{"compound": "Au", "space_group": "#225", "method": "LDA", "density of states within about 0.2 eV of the Fermi level [states/eV per atom]": 0.282, "mean Fermi velocity [10⁵ m/s]": 13.42}
{"compound": "TiTaGe2", "space_group": "R-3m", "method": "PBEsol", "density of states within about 0.2 eV of the Fermi level [states/eV per atom]": 0.590, "mean Fermi velocity [10⁵ m/s]": 4.086, "shear modulus (Hill average) [GPa]": 52.67, "Young's modulus (Hill average) [GPa]": 140.4, "elastic constant C11 [GPa]": 210.8, "elastic constant C12 [GPa]": 83.64}